[r²SCAN with HSE06's shift] glassy S-Se-Sb (16 at.% Se and 11 at.% Sb, balance S): calculated Tauc gap = 2.082 eV, refractive index at 1550 nm = 2.284
[r²SCAN with spin–orbit coupling] CoRh5Ga4 (P4/mmm): magnetic anisotropy constant = 0.46 MJ/m³, magnetic anisotropy energy = 0.38 meV per magnetic atom
[r²SCAN+U+rVV10 shifted to the HSE06 gap] barium copper manganese chloride (BaCu₂MnCl₈) (C2/m): refractive index at 589 nm = 1.58
[HSE06 with spin–orbit coupling] GeSi3O8 (P3221), holes (remark: The holes are so heavy that they may hop rather than move in bands, which the calculation assumes): highest power factor over relaxation time (300 K) = 9.5 ×10¹⁰ W/(m K² s)
[r2SCAN meta-GGA] NaBiSn2S4 (Fmm2): field gradient Vzz (Na) = 0.53 ×10²¹ V/m², field gradient's asymmetry (Na) = 0.10, quadrupole coupling size (Na) = 1.34 MHz, highest NQR line (Na) = 0.669 MHz, field gradient Vzz (Bi) = 15.4 ×10²¹ V/m², field gradient's asymmetry (Bi) = 0.78
[r2SCAN meta-GGA] Ho2Pt (Pnma): field gradient Vzz (Pt) = 15.7 ×10²¹ V/m², field gradient's asymmetry (Pt) = 0.47
[r²SCAN+rVV10] cesium potassium gold sulfide (Cs₃KAu₆S₅) (P31m): field gradient Vzz (Au) = -55.3 ×10²¹ V/m², field gradient's asymmetry (Au) = 0.11, quadrupole coupling size (Au) = 731 MHz, highest NQR line (Au) = 366 MHz
[r2SCAN meta-GGA] Pr₃AsS₅Cl₂ (Cc): rms displacement along one axis at 298 K (Pr) = 0.095 Å, rms displacement along one axis at 298 K (As) = 0.096 Å, rms displacement along one axis at 298 K (S) = 0.099 Å, rms displacement along one axis at 298 K (Cl) = 0.135 Å
[r2SCAN meta-GGA] cesium rubidium magnesium fluoride (Cs₂RbMgF₆) (Fm-3m): mean Bader basin volume (Cs) = 36.0 Å³, mean Bader basin volume (Rb) = 23.4 Å³, mean Bader basin volume (Mg) = 4.3 Å³, mean Bader basin volume (F) = 16.6 Å³
[HSE06 with spin–orbit coupling] Hf-Ga compound HfGa₂ (I4₁/amd): undoped Seebeck coefficient (300 K) = 3 μV/K
[r²SCAN with spin–orbit coupling] Sc-Zr-Co compound Sc₃ZrCo₄ (P4/mmm): orbital moments (spins along c, Zr) = -0.012 μB, orbital moments (spins along a, Zr) = -0.011 μB
[r2SCAN meta-GGA] Sr₂GeO₄ (Ama2): rms displacement along one axis at 0 K (Sr) = 0.044 Å, rms displacement along one axis at 0 K (Ge) = 0.038 Å, rms displacement along one axis at 0 K (O) = 0.063 Å